DFT results

With DFT-r2SCAN, we obtain for NaBC [P63/mmc] (-3% equibiaxial strain in (0001)) a cell parameter a of 2.723 Å, a c-axis lattice parameter of 8.322 Å, a density of 2.847 g cm⁻³, a mean nearest-neighbour (NN) spacing of 1.917 Å, a d_min(C–first shell) of 1.572 Å and a longest C bond length in the first coordination shell of 1.572 Å.
With WC, we obtain for Ti3Ag [Pm-3n] a calculated electronic band gap of 0.00 eV.
Calculations on AlFeMnW [F-43m] with DFT (LDA) yield an atomic volume of 11.9 Å³ per atom.
Calculations on ZnAuCd2Ba [I4mm] (constrained to the BaMg2AuZn lattice) with DFT-HSE06 yield an electronic density of states near the Fermi level (within about 0.2 eV) of 0.518 states/eV per atom.
With DFT-PBEsol, we obtain for ZnMnP2O7 [C2] an average nearest-neighbor distance at the 5-coordinate Mn site of 2.159 Å.
Calculations on SrO2 [C2/c] (10 GPa) with DFT-PBEsol yield a longest O bond length in the first coordination shell of 1.473 Å and a ΔV/V of -15.78 %.
With BEEF-vdW, we obtain for In3NiCo2 [C2/m] an atomic volume of 16.3 Å³ per atom.
With DFT-r2SCAN, we obtain for TiW3C4 [Cmmm] a formation energy of -0.18 eV per atom.
Calculations on ZrPtF6 [R-3] with DFT-PBEsol (remark: doubtful) yield a density of 4.885 g cm⁻³, a cell parameter a of 5.693 Å and a c-axis lattice parameter of 14.54 Å.
With DFT-r2SCAN, we obtain for MoTi [Cmm2] a density of 7.422 g cm⁻³, a mean nearest-neighbour (NN) spacing of 2.642 Å, a cell parameter a of 3.153 Å, a length of lattice vector b of 4.646 Å, a c-axis lattice parameter of 13.18 Å and a mean distance between the Ti site and its first-shell neighbors of 2.928 Å.
With DFT-HSE06, we obtain for K3Cs5S2Se2 [Cm] (uniaxially strained by +2.4% along [100]) a calculated min. direct gap of 2.853 eV.
With r2SCAN+rVV10+SOC, we obtain for Pb3HgSe4 [P-43m] (remark: doubtful: the cell and its end members may not have kept one structure) an excess enthalpy over a mechanical mixture of F-43m HgSe and F-43m PbSe of 34.73 meV per atom.
Calculations on Al2GaInN4 [C2/m] (5 GPa) with GW (G0W0 from HSE06) yield a calculated min. direct gap of 3.935 eV.
With DFT-PBEsol, we obtain for ScCs2Cl5 [P4/mmm] (remark: without LO-TO splitting) a highest-frequency Γ mode without LO–TO splitting of 312 cm^-1.
With MEAM (force field), we obtain for CsCl-type MnNi (uniaxially strained by +3% along [001]) a lowest optical phonon frequency at Γ (imaginary shown as negative) of 306.4 cm^-1.
Calculations on MgCa2F6 [I4/mmm] with DFT-PBEsol yield a hole effective mass (harmonic mean over directions) of 2.733 mₑ.